First-principles data

Cl2 Cs2 Ge1 I2 (Cmcm) by r²SCAN+rVV10 → average volume per atom 39.4 Å3/atom